Calculated properties

r²SCAN+rVV10 gives one CO2 molecule on free-standing monolayer h-BN with a triangular 16-atom hole (ten B and six N) whose 12 rim atoms are replaced by O (the relaxed defect's two sides differ, and one is called the upper, in its physisorption well on the way in from above) a height of its centre of mass above the sheet's mid-plane of -0.09 Å, a centre-of-mass distance from the centre of the defect measured parallel to the sheet of 1.76 Å, an acute angle between the molecular axis and the sheet normal of 4 deg, a net charge of the molecule from Bader analysis of -0.01 e, a shortest contact distance d<sub>min</sub> from C in the molecule to O in the sheet of 2.82 Å and a shortest O(molecule)–O(sheet) distance of 3.05 Å.